{"formula": "RuAl", "sg": "Pm-3m", "case": "in biaxial tension in (110), equal strains in the plane, free along its normal", "xc": "DFT-r2SCAN", "remark": "run without spin, though a magnetic state lies lower at the highest stress; past the first instability in r2SCAN", "separation of the ruthenium–aluminum neighbours most extended by the load when biaxially strained by 8% [Å]": 2.788, "separation of the ruthenium–aluminum neighbours most extended by the load when biaxially strained by 10% [Å]": 2.840, "separation of the ruthenium–aluminum neighbours most extended by the load when biaxially strained by 11.1% [Å]": 2.868, "separation of the ruthenium–aluminum neighbours most extended by the load when biaxially strained by 12% [Å]": 2.891, "separation of the ruthenium–aluminum neighbours most extended by the load when biaxially strained by 13% [Å]": 2.917, "separation of the ruthenium–aluminum neighbours most extended by the load when biaxially strained by 14% [Å]": 2.943}